Calculated properties

monoclinic Pb3Cd5S6Te2 (Cm, No. 8), neutral vacant Cd site (site 4 of 5), 32-atom host supercell, chemical potentials taken from the elemental phases by optPBE-vdW (remark: doubtful: it includes the strain energy of another functional's geometry) -> E_form 1.5 eV
Pt5Ge (C2/m), neutral Pt vacancy (next to 1 Ge and 11 Pt), 36-atom cell, Pt-rich by GGA-PBEsol -> E_form 0.9 eV
Ag2ZnSiTe4 (I-42m), neutral Zn-on-Si antisite, 32-atom cell, from the pure elements by HSE (remark: doubtful: it includes the strain energy of another functional's geometry) -> E_form 0.2 eV
tetragonal MnFeCo2 (I-4m2, No. 119), neutral vacant Mn site, 32-atom host supercell, chemical potentials taken from the elemental phases by GGA-PBEsol (remark: doubtful: the cells may be in different spin or electronic states, so their differences needn't come from the stated change) -> E_form 3.5 eV
In8P5As3 (P3m1), neutral In vacancy (site 6 of 8), 48-atom cell, from the pure elements by r2SCAN+D3(BJ) (remark: doubtful: it includes the strain energy of another functional's geometry) -> E_form 4.6 eV
double perovskite Ba2CoReO6, neutral Co antisite on the Re site, 40-atom host supercell, chemical potentials taken from the elemental phases by GGA-PBEsol (remark: not the ground state; doubtful) -> E_form 3.0 eV
tetragonal Sc4FeRh3 (I4/mmm, No. 139), neutral vacant Fe site, 32-atom host supercell, chemical potentials taken from the elemental phases by TM (remark: doubtful: it includes the strain energy of another functional's geometry) -> E_form 0.6 eV
cubic La3ScO (Pm-3m, No. 221), neutral vacant La site, 35-atom host supercell, chemical potentials taken from the elemental phases by r²SCAN -> E_form 2.3 eV
BaPtBi (P-6m2), neutral Pt-on-Bi antisite, 24-atom cell, from the pure elements by PET-MAD-S 1.6 (machine-learned potential) -> E_form 0.7 eV
tetragonal YAsTe (P4/nmm, No. 129), neutral Y antisite on the Te site, 48-atom host supercell, chemical potentials taken from the elemental phases by PET-OMat-S (machine-learned potential) (remark: doubtful: the cells may differ in a second way, such as a distortion that only some of them made, so their differences needn't come from the stated change) -> E_form 1.4 eV
hexagonal CaF2 (P-62m, No. 189), neutral vacant F site (11-fold site), 54-atom simulation cell, Ca-rich chemical potentials by HSE -> E_form 0.7 eV
hexagonal Sc3PtGa2Al3 (P-62m, No. 189), neutral Sc antisite on the Ga site, 27-atom host supercell, chemical potentials taken from the elemental phases by r2SCAN+SOC (remark: doubtful: it includes the strain energy of another functional's geometry) -> E_form 4.0 eV
hexagonal WSe2 (P-6m2, No. 187), neutral vacant W site (site 3 of 3), 36-atom simulation cell, Se-rich chemical potentials by rVV10 -> E_form 2.7 eV
Au6AgIn2Sb (Cm), neutral Au vacancy (next to 1 Ag, 5 Au, 3 In and 1 Sb), 30-atom cell, from the pure elements by GGA-PBEsol -> E_form 0.4 eV
orthorhombic LaCu10In (Pmmm, No. 47), neutral vacant Cu site (site 3 of 5), 24-atom host supercell, chemical potentials taken from the elemental phases by GGA-PBEsol -> E_form 0.8 eV
orthorhombic ZnV2O6 (Amm2, No. 38), neutral native Zn interstitial, 36-atom host supercell, chemical potentials taken from the elemental phases by HSE (remark: doubtful: it includes the strain energy of another functional's geometry) -> E_form -2.7 eV
Sc3InAl2N6 (Cm), neutral In-on-Al antisite (5-fold site), 36-atom cell, from the pure elements by PET-OMat-S (machine-learned potential) -> E_form 3.0 eV
cubic ZrRhZnIn (F-43m, No. 216), neutral vacant Rh site, 32-atom host supercell, chemical potentials taken from the elemental phases by GGA-PBEsol -> E_form 2.0 eV
monoclinic Sc6Cu2O (P2_1/c, No. 14), neutral vacant O site, 36-atom host supercell, chemical potentials taken from the elemental phases by HSE (remark: doubtful: it includes the strain energy of another functional's geometry) -> E_form 6.4 eV
Fe6B2Si (Immm), neutral Si-on-B antisite (9-fold site), 36-atom cell, from the pure elements by TM (remark: doubtful: it includes the strain energy of another functional's geometry) -> E_form 1.6 eV
tetragonal RhCu2In (I-4m2, No. 119), neutral vacant Cu site (site 2 of 2), 32-atom host supercell, chemical potentials taken from the elemental phases by GGA-PBEsol -> E_form 0.9 eV
hexagonal Pd5Al3 (P6_3/mcm, No. 193), neutral vacant Pd site (8-fold site), 32-atom simulation cell, Al-rich chemical potentials by MACE-MPA-0 (machine-learned potential) -> E_form 0.1 eV
tetragonal La5CoSn (P4/mmm, No. 123), neutral Sn antisite on the Co site, 28-atom host supercell, chemical potentials taken from the elemental phases by BEEF-vdW (remark: doubtful: it includes the strain energy of another functional's geometry) -> E_form -0.7 eV
hexagonal Nb5BGe3 (P6_3/mcm, No. 193), neutral vacant Nb site (17-fold site), 36-atom host supercell, chemical potentials taken from the elemental phases by AM05 (remark: doubtful: it includes the strain energy of another functional's geometry) -> E_form 3.1 eV
Si3C2Ge (P-4m2), neutral C interstitial, 48-atom cell, from the pure elements by DFT-LDA (remark: doubtful: it includes the strain energy of another functional's geometry) -> E_form 2.6 eV
orthorhombic Mg5AuZn2 (Fmmm, No. 69), neutral native Au interstitial, 32-atom host supercell, chemical potentials taken from the elemental phases by r²SCAN -> E_form 0.1 eV
monoclinic YVOSe2 (C2/m, No. 12), neutral vacant Y site, 30-atom host supercell, chemical potentials taken from the elemental phases by GGA-PBEsol -> E_form 5.1 eV
cubic RuPdGa2 (Fm-3m, No. 225), neutral Ga antisite on the Pd site, 32-atom host supercell, chemical potentials taken from the elemental phases by r2SCAN+SOC -> E_form 2.6 eV
monoclinic In3GaAl2As6 (Cm, No. 8), neutral Al antisite on the As site (next to 1 Al and 3 In), 36-atom host supercell, chemical potentials taken from the elemental phases by GGA-PBEsol -> E_form 2.7 eV
orthorhombic Sn3Si4Ge7 (Imm2, No. 44), neutral Si antisite on the Sn site (site 1 of 3), 28-atom host supercell, chemical potentials taken from the elemental phases by HSE (remark: doubtful: it includes the strain energy of another functional's geometry) -> E_form -0.1 eV
rhombohedral ZnV2O4 (R3m, No. 160), neutral vacant Zn site (4-fold site), 28-atom host supercell, chemical potentials taken from the elemental phases by r²SCAN -> E_form 1.9 eV
tetragonal Sr2AuIn7 (P4mm, No. 99), neutral N interstitial, 30-atom host supercell, chemical potentials taken from the elemental phases by r²SCAN -> E_form 0.7 eV